Simulation summary

## clean Al(111), O atom (in C5MoO5; bonded to C; one of 5 alike) of the adsorbed product of the step Mo(CO)6 → Mo(CO)5* + CO*, coverage = 0.91/nm2
r2SCAN ΔSCF on r2SCAN+rVV10 geometries results
remark: not checked against measurements; the product may have lower forms
O 1s XPS chemical shift (work function of the adsorbate-free surface added) from O bound to C in gas-phase molybdenum hexacarbonyl: -2.95 eV
initial-state part of the O 1s shift (relative to O bonded to C in gaseous hexacarbonylmolybdenum, after adding the adsorbate-free surface's work function): -0.54 eV
final-state (screening) part of the O 1s shift (relative to O bonded to C in gaseous hexacarbonylmolybdenum, after adding the adsorbate-free surface's work function): -2.41 eV

## amorphous In-Zn-O with In:Zn = 1:1, O atom (neighbours In at 2.12 Å (which has 6 O), In at 2.13 Å (6 O), In at 2.15 Å (6 O), In at 2.57 Å (5 O)), defect-free, melt-quenched sample 2
r2SCAN ΔSCF results
remark: not checked against measurements; a learned potential made the glass
O 1s XPS binding energy shift vs. the mean over O atoms in the defect-free film: -0.39 eV

## surface-hydroxylated m-HfO₂(1̄11) (2.3 OH_t and 2.3 OH_br per nm²), O atom (bonded to H and C, and to Hf of the surface; donating an H bond to O) of intact adsorbed iPrOH, coverage = 0.76/nm2
r2SCAN ΔSCF on r2SCAN+rVV10 geometries results
remark: not checked against measurements
core-level O 1s binding-energy shift (relative to O bonded to H and C in gaseous iPrOH): -0.87 eV
initial-state part of the O 1s shift (relative to O bonded to H and C in gaseous iPrOH): 1.02 eV
final-state (screening) part of the O 1s shift (relative to O bonded to H and C in gaseous iPrOH): -1.89 eV

## Si₄O₅N₂ on (001) silicon, O atom (bonded to 2 Si at 1.63 to 1.64 Å with an angle of 147°; 2.7 Å from the defect's centre; 2.7 Å into the amorphous Si4O5N2 from the interface) at a Si dangling bond (backed by three Si, a model of the Pb1 centre) with added OH (charge 0; 0.1 Å into the amorphous Si4O5N2 from the interface) in a stack
PBEsol ΔSCF on HSE06 geometries results
remark: atoms' shifts narrowly missed their lab check; one small model of the interface
ΔEB(O 1s) referenced to the average line position inside the a-Si₄O₅N₂ layer without the defect: 0.08 eV
initial-state contribution to the O 1s core-level shift relative to the mean line position inside defect-free amorphous Si₄O₅N₂: 0.26 eV
final-state contribution to the O 1s core-level shift relative to the mean line inside defect-free amorphous Si₄O₅N₂: -0.18 eV

## amorphous multicomponent oxide with In, Ga and Zn cations in a mole ratio of 1:2:1, O atom (neighbours In at 2.05 Å (which has 5 O), In at 2.11 Å (5 O), In at 2.14 Å (4 O); 3.02 Å from the defect) at an O vacancy (charge 0; the missing O was bonded to 1 In and 2 Ga; nearest metals In at 1.6 Å, Ga at 1.7 Å, Ga at 2.9 Å, In at 3.1 Å and Zn at 3.4 Å)
LAK ΔSCF on r2SCAN geometries results
remark: not checked against measurements; a learned potential made the glass; includes a lasting rearrangement of the glass
O 1s XPS binding energy shift vs. the mean over O atoms in the defect-free film: -1.15 eV

## amorphous Al2O3 on amorphous SiO2, O atom (bonded to 3 Al at 1.79 to 1.90 Å; 3.4 Å from the defect's centre; 3.8 Å into the amorphous Al2O3 from the interface) at an O vacancy (charge +2; 4.4 Å into the amorphous Al2O3 from the interface) in a stack
HSE06 ΔSCF results
remark: atoms' shifts narrowly missed their lab check; one small model of the interface; includes a wider rearrangement of the stack
ΔEB(O 1s) relative to the same atom in the defect-free system: 1.11 eV

## underdense amorphous InGaZnO₄ of density 5.53 g/cm³, O atom (of a hydroxyl; neighbours Ga at 1.94 Å (which has 4 O), Zn at 2.08 Å (4 O), Zn at 2.11 Å (4 O); H at 0.986 Å; 0.99 Å from the defect) at interstitial H (charge +1; as a hydroxyl; nearest metals Zn at 2.5 Å, Ga at 2.5 Å, Zn at 2.5 Å, Ga at 2.7 Å and Zn at 3.0 Å)
LAK ΔSCF on r2SCAN geometries results
remark: a learned potential made the glass; without the cell's charged background, about 0.2 eV higher per unit of positive charge
O 1s XPS binding energy shift vs. the mean over O atoms in the defect-free film: 2.65 eV

## SiO₂/Si(001) (model 3), O atom (bonded to 2 Si at 1.63 to 1.64 Å with an angle of 131°; 3.5 Å from the defect's centre; 1.7 Å into the Si from the interface) at a Si dangling bond (backed by three Si, a model of the Pb1 centre) (charge -1; 0.7 Å into the Si from the interface) in a stack
r2SCAN ΔSCF on HSE06 geometries results
remark: atoms' shifts narrowly missed their lab check; one small model of the interface; includes this model's interface dipole
ΔEB(O 1s) referenced to the average line position inside the a-SiO₂ layer without the defect: -2.28 eV